DFT results

HfTiSi2 (Pmn21), (100) surface, 7.4 Å film | RPBE | work function: 3.40 eV
monoclinic CoNiAl$_2$ (P2$_1$, monoclinic), (0 0 1) facet, film 13.7 angstroms in thickness | PBEsol | work function: 4.52 eV
CuAu-type LiBi, (1 1 0) facet, film 9.4 angstroms in thickness | r2SCAN+D3(BJ) | work function: 3.73 eV
Ta2NbC3 (P-3m1), (10-10) surface, 5.4 Å film | PBEsol | work function: 4.32 eV